Calculations on the Ag5BiTe6 (010) surface (space group C2/m) (12.4 Å thick film) with PBEsol yield a surface energy of 0.50 J/m2.
With LDA, we obtain for the Ti5ZnGa2 (100) surface (space group I4/mmm) (9.9 Å thick film) a work function of 3.68 eV.
With PBEsol, we obtain for Ir3Zn7 (space group C2/m) a volume of 13.5 Å³/atom.
Calculations on a (10-10) film of Hf2Ni4ZnIn (approximately 7 Å thick, with Pd on the outermost Ni sites) with PBEsol yield a work function of 4.11 eV.
With SOGGA, we obtain for ZnAl (space group P4/mmm) a calculated band gap of 0.00 eV.
With HSE06, we obtain for neutral V_Te (4-fold site) in BaMo6Te8 (space group R-3) (30 atoms per supercell) (remark: doubtful: the average over energy may be far from the value at the Fermi level itself, and can even change the other way) a density of states within about 0.4 eV of the Fermi level of 0.271 states/eV per atom.
Calculations on the (111) surface of antifluorite Mg2Ge (space group Fm-3m) (14.7 Å film) with PBEsol+D3(BJ) yield an electron affinity of 2.94 eV.
Calculations on Ba2LaFeO6 (space group Fm-3m) with DD-RSH-CAM (remark: not the ground state) yield a calculated widest gap near the Fermi level of 1.460 eV, a calculated gap between filled and empty levels of 1.460 eV and a largest spin moment on one atom of 3.621 μB.
With PBEsol, we obtain for Zn2GaPN4 (space group I-4) a volume of 10.6 Å³/atom.
With HSE06, we obtain for Hf4NiPd7Sn4 (space group P-43m) a density of states within about 0.4 eV of the Fermi level of 0.286 states/eV per atom.
With HISS, we obtain for the HgZn3STe3 (010) surface (space group Amm2) (17.0 Å thick film) an electron affinity of 4.67 eV.
With r2SCAN+D4, we obtain for Cd_Ga (site 1 of 4) in Ga4AlP3As2 (space group R3m) (1 out of 16) a substitution energy of 1.51 eV.
Calculations on neutral V_P in a sheet of ZnPS3 (30 atoms per supercell) with HSE06 (remark: doubtful) yield an electron affinity of 4.57 eV.
With r²SCAN, we obtain for S substituting for Te in Y2BiTe (space group R-3m) (1 in 7) a density of states within about 0.4 eV of the Fermi level of 0.374 states/eV per atom.
With HSE06+D3, we obtain for Hf5SSe8Te (space group Cm) a calculated band gap of 1.02 eV.
With PBEsol, we obtain for the Ga3AlP2Sb2 (11-20) surface (space group P3m1) (10.2 Å thick film) a surface energy of 0.45 J/m2.